* tetragonal AgIn3P2Te2 in P-4m2: r2SCAN meta-GGA lattice thermal conductivity in its best direction at 300 K by the Boltzmann equation in r2SCAN 3.08 W/(m K)
* Hg2CdS3 in Imm2, temperature: 300: r2SCAN meta-GGA lattice thermal conductivity in its best direction at 300 K by the Boltzmann equation in r2SCAN 0.88 W/(m K), mean lattice thermal conductivity with one isotope of each element at 300 K by the Boltzmann equation in r2SCAN 0.74 W/(m K), share of the heat-carrying phonons' scattering that is by four-phonon collisions at 300 K by the Boltzmann equation in r2SCAN 37.9 %, free path beyond which half of the heat is carried at 300 K by the Boltzmann equation in r2SCAN 6.9 nm, lattice thermal conductivity along a at 300 K by the Boltzmann equation in r2SCAN 0.88 W/(m K), lattice thermal conductivity along b at 300 K by the Boltzmann equation in r2SCAN 0.58 W/(m K)
* cubic ordered Ge0.125Si0.875 in P-43m: r2SCAN meta-GGA lattice thermal conductivity in its best direction at 300 K by the Boltzmann equation in r2SCAN 68.61 W/(m K)
* Ba3TiS5 in I4/mcm: r2SCAN meta-GGA lattice thermal conductivity in its best direction at 300 K by the Boltzmann equation in r2SCAN 0.68 W/(m K)
* monoclinic Zr3Te4S2 in C2/m, temperature: 300: r²SCAN+rVV10 (remark: without scattering by electrons; metallic, and in good metals electrons carry most of the heat; the lattice part leaves out scattering by electrons, so may be too high) lattice thermal conductivity in its best direction at 300 K by the Boltzmann equation in r2SCAN 7.97 W/(m K), mean lattice thermal conductivity with one isotope of each element at 300 K by the Boltzmann equation in r2SCAN 4.78 W/(m K), lattice thermal conductivity along a at 300 K by the Boltzmann equation in r2SCAN 5.09 W/(m K), lattice thermal conductivity along b at 300 K by the Boltzmann equation in r2SCAN 7.97 W/(m K), lattice thermal conductivity along c at 300 K by the Boltzmann equation in r2SCAN 1.11 W/(m K)
* monoclinic Cu2HgSiTe2S2 in C2: r²SCAN+rVV10 lattice thermal conductivity in its best direction at 300 K by the Boltzmann equation in r2SCAN 1.71 W/(m K)
* monoclinic ordered CuGaTe0.5Se1.5 in C2: r2SCAN meta-GGA lattice thermal conductivity in its best direction at 300 K by the Boltzmann equation in r2SCAN 7.63 W/(m K)
* tetragonal SrZnAsF in P4/nmm: r2SCAN meta-GGA lattice thermal conductivity in its best direction at 300 K by the Boltzmann equation in r2SCAN 4.86 W/(m K)